When Mn substituting for Al at the Σ5 (210)[001] symmetric tilt grain boundary in L12 Al3Sc (one solute atom per 1.12 nm²) is calculated with DFT (PBEsol) (remark: not checked against measurements), the E_seg,min (from a substitutional site in bulk Al3Sc, negative if bound) is -0.69 eV.